Calculated properties

According to DFT-r2SCAN, Be3Co4Si (#139) has a net magnetization of 0.00 μ_B/atom.
At the r²SCAN+rVV10 level, ThBi2Se5 (#164) shows a net magnetization of 0.00 μ_B/atom.
At the r²SCAN+D4 level, PH6N (#8) shows a net magnetization of 0.00 μ_B/atom.
At the r²SCAN+U level, Li4Ti2V3O9 (C2/m) (remark: the magnetic order is undecided) shows a net magnetization of 0.00 μ_B/atom.
At the DFT-PBE level, AlVRh2 (#225) shows a net magnetization of 0.41 μ_B/atom.
According to DFT-PBE, PdTa2S6 (C2/m) has a net magnetization of 0.00 μ_B/atom.
At the DFT-r2SCAN level, MoWNb (#42) shows a net magnetization of 0.00 μ_B/atom.
At the DFT-r2SCAN level, CuKSe (#160) shows a net magnetization of 0.00 μ_B/atom.
According to r²SCAN+rVV10, CrNiRbCl6 (#146) has a net magnetization of 0.56 μ_B/atom.
At the DFT-r2SCAN level, Li7Zr2N5 (R3m) shows a net magnetization of 0.00 μ_B/atom.
According to DFT-r2SCAN, Cu2NiC3N3 (#36) has a net magnetization of 0.00 μ_B/atom.
According to r²SCAN+rVV10, PdS2Br6 (#2) has a net magnetization of 0.00 μ_B/atom.